When zirconium disulfide (space group P42/nmc) is calculated with GFN1-xTB (tight binding), the relative energy E_rel (reference: Fm-3m structure) is -31.56 meV per atom.